[r2SCAN+rVV10] CsZn4P3 (space group No. 166): formation energy = -0.39 eV/atom
[PBE] BaLaON (space group No. 14): formation energy = -1.84 eV/atom
[r²SCAN] RaBa2FeO5 (space group No. 140): formation energy = -2.48 eV/atom
[r²SCAN] yttrium hydroxide (space group No. 4): formation energy = -2.08 eV/atom [lab value: Y(OH)3 (P63/m): formation enthalpy -1413 kJ/mol (298 K)]